First-principles data

crystal & space group & functional & net spin moment [μB/atom] \\
\hline
Ba2Sr2Fe4O9 & #123 & DFT-r2SCAN & 0.00 \\